First-principles data

Ni on C's site in V2AlC (P63/mmc) was studied in r²SCAN, where its Ni site moment, m(Ni) equals 0 Bohr magnetons, its V$_{rel}$ equals 12.6 Å^3 and its nearest Ni–V separation equals 2.09 Å.